DFT results

the gas-phase dissociation InF2Br → InF2 + Br was studied in r2SCAN-D4//ωB97X-D3(BJ) (remark: not checked against measurements), where its BDE at 0 K equals 3.09 eV.
the aqueous cleavage of the Si-H bond of SiH2(SiH3)-H (a cluster model of silicon) by F⁻ (3 further explicit waters, etchant at 1 mol/L, associative path) was studied in ωB97M-V/SMD//B3LYP-D4 (remark: this method missed its lab check), where its Gibbs free energy of the reactant complex relative to the separated reactants at 25 °C equals 28.9 kJ/mol, its free energy of the Si–F bond-forming transition state TS1 relative to the isolated reactants at 25 °C equals 59.3 kJ/mol, its G_rel of the intermediate (adduct, 25 °C, separated reactants as reference) equals 56.6 kJ/mol, its ΔG(separated reactants → TS2) for Si–H bond cleavage with transfer of H at 25 °C equals 114.1 kJ/mol and its ΔG(separated reactants → product complex) at 25 °C equals -15.4 kJ/mol.
Within r2SCAN+rVV10, the band of the Si-O stretch of OH bonded to Si (mixed with the motion of the slab's own bonds; 2 modes per cell) at the reacting site after the step O-H* + Si(nPr)(OMe)3 → O-Si(nPr)(OMe)2* + MeOH on a-SiO2 with 4.1 surface OH sites per nm² (1.5 nm² supercell) (remark: one small patch, and a learned potential made the glass; the product may have lower forms; less sure, as it couples to atoms that were held) is found to have a relative contribution of the named vibration to the band of 65 %.
Within RPBE on r2SCAN geometries, a recoiling Si atom in SiGe [F-43m] (bonded to 4 Ge, 144-atom cell at 0 K, kicked about 3° off [100], 53° from pointing at a bonded neighbour, on a line that passes 1.8 Å from the Ge atom 4.2 Å ahead, one trajectory after a recoil of 18.8 eV) (remark: not checked against measurements) is found to have an E_stored (relaxed defect configuration) of 6.62 eV.
The reaction Mg* + 2 F* + 2 SiCl4(g) → Mg vacancy + MgCl2(g) + 2 SiFCl3(g) at a top Mg atom (originally bonded to 5 F) on MgF2 surface with (110) orientation (surface unit cell of 1.58 nm²) was studied in RPBE//r2SCAN+rVV10 (remark: r2SCAN+rVV10 missed its lab check on which materials etch), where its energy change of the overall reaction per etched atom equals 3.10 eV.
Within LAK on r2SCAN geometries, an O atom (bonded to 2 Ga and 1 Zn; 3.91 Å from the defect) at an O vacancy (charge +2; the missing O was bonded to 2 Ga and 1 Zn; nearest metals Zn at 1.9 Å, Ga at 2.1 Å, Ga at 2.7 Å, In at 3.6 Å and Ga at 3.8 Å) in InGaZnO4 in the amorphous state (remark: such values missed their lab check; a learned potential made the glass; includes a lasting rearrangement of the glass) is found to have a ¹⁷O quadrupolar coupling constant C_Q of 4.24 MHz.
Within PBEsol (partly with r2SCAN force constants) + T-matrix and Boltzmann transport, Er on C's site in 4H-SiC [P63mc] (4H polytype, quasi-cubic (k) C site, charge +3, Er relaxed off the site, like an interstitial beside a vacancy, no free-carrier scattering, 1e20 defects/cm³) (remark: the same calculation in r2SCAN missed its lab check on dopants that give free carriers; the defect's scattering is probably a little low; from a small supercell, whose images affect the defect strongly; sensitive to a small gap between the defect's levels) is found to have an average inverse phonon lifetime due to defects at 2 THz of 17 ns⁻¹, an average inverse phonon lifetime due to defects at 3 THz of 230 ns⁻¹, an average inverse phonon lifetime due to defects at 4 THz of 280 ns⁻¹, an average inverse phonon lifetime due to defects at 6 THz of 130 ns⁻¹, an average inverse phonon lifetime due to defects at 8 THz of 240 ns⁻¹ and an average inverse phonon lifetime due to defects at 12 THz of 240 ns⁻¹.
Within DFT-HSE06, a substitutional copper impurity at the yttrium site (CuY) in cubic yttrium(III) oxide [Ia-3, cubic] (global-minimum configuration found for each charge state) (remark: not checked against measurements) is found to have a relaxation volume ΔV_rel of the -1 charge state, Fermi energy at the valence band edge of -2.6 Å^3 and a relaxation volume (charge state -1, electron reservoir at the CBM) of -7.3 Å^3.
Within PBEsol on HSE06 geometries, a boron–nitrogen divacancy (VB–VN) in boron nitride (BN) [F-43m, cubic] (charge -1, spin 1/2, about Cs symmetry, nucleus: N with 4 B at 1.56 to 1.59 Å, 2.45 Å from the atom with the most spin, mean of 2 alike) is found to have a ¹⁴N Fermi contact hyperfine constant of 5.58 MHz, a ¹⁴N anisotropic hyperfine constant b (A∥ = a + 2b) of 2.05 MHz, a ¹⁴N quadrupole coupling constant e²qQ/h of 0.08 MHz and a net unpaired spin inside the atomic Voronoi polyhedron of 0.033 electrons.
An H atom (neighbours Zn at 1.71 Å (which has 3 O), In at 1.98 Å (5 O); nearest O at 2.46 and 2.57 Å) at interstitial H (charge 0; as H on metal; nearest metals Zn at 1.7 Å, In at 2.0 Å, Zn at 2.7 Å, In at 2.8 Å and Zn at 3.2 Å) in amorphous In-Ga-Zn oxide (In:Ga:Zn = 1:1:4) was studied in LAK on r2SCAN geometries (remark: a learned potential made the glass; the structure isn't a minimum in HSE06; this form is never the stable one in HSE06), where its s contribution to the local spin moment in the PAW sphere equals 0.096 electrons.
CH2CHCH2 on the mixed cobalt/silicon-terminated CoSi (100) surface was studied in r2SCAN+rVV10//rev-vdW-DF2 (remark: the same calculation in rev-vdW-DF2 missed its lab check; the slab's lower magnetic state isn't used), where its formation energy ΔE_f with respect to gaseous CH4 and H2 equals 2.02 eV.
Within HSE06 ΔSCF, an N atom (bonded to 1 Al at 1.90 Å and 3 Ga at 1.96 Å; 6.1 Å into the Al0.25Ga0.75N from the interface at the Ga face (0001) of GaN) in a stack of commensurately strained Al0.25Ga0.75N on (0001) GaN (remark: atoms' shifts narrowly missed their lab check; one small model of the interface; the alloy is an ordered stand-in; includes this model's interface dipole) is found to have a N 1s XPS peak shift toward higher binding energy from the average position inside the GaN of -0.04 eV.